DFT results

HISS gives BaPRu (space group P4/nmm) a theoretical E$_{gap}$ of 0.00 eV.

r2SCAN gives CdMgSSe (space group Cm) an average volume per atom of 25.7 Å^3/atom.

r2SCAN predicts that Ge$_4$Si$_3$Sn$_5$ (space group Cm) (remark: without LO-TO splitting) has a maximum zone-center phonon frequency (no LO-TO splitting) of 386 1/cm.

r2SCAN gives Y2GaSb4 (space group P-4m2) (remark: doubtful) a bulk resistivity at room temperature of 36.3 micro-ohm cm.